Simulation summary

| Formula | Space group | Method | Conduction-band effective mass [m₀] |
|---|---|---|---|
| BaGeSe3 | #14 | r2SCAN+rVV10 | 0.74 |
| CsTlWS4 | P21/m | r2SCAN+rVV10 | 1.70 |